HSE06 run on L21 TaCo₂Al, Sb atom occupying a Co lattice site, 1 in 16 finished: density of states within about 0.4 eV of the Fermi energy = 0.169 states/eV per atom, spin polarisation in the vicinity of the Fermi level = 61.23 %, net spin magnetisation per cell = 18.07 Bohr magnetons, maximum site-projected spin moment = 1.544 Bohr magnetons